DFT results

cubic Cl3CsYb, +2.4% strain along the [110] axis, no transverse cell relaxation by PBEsol (remark: doubtful) => direction-averaged optical dielectric constant 2.875, isotropically averaged refractive index n(λ → ∞) 1.696
B4NP3 in Imm2, orthorhombic, (010) biaxial strain, ε = +2% by rVV10 => E(ε) − E(0) 19.89 meV atom⁻¹, mean in-plane stress σ_∥ (positive = tensile) 10.13 GPa
AgZnZr in I4mm, tetragonal by HSE06 => computed bandgap 0.00 eV
S3Se3Sn2Zr in P3m1, trigonal, +1.5% strain along the [11-20] axis, no transverse cell relaxation by LDA => computed bandgap 0.41 eV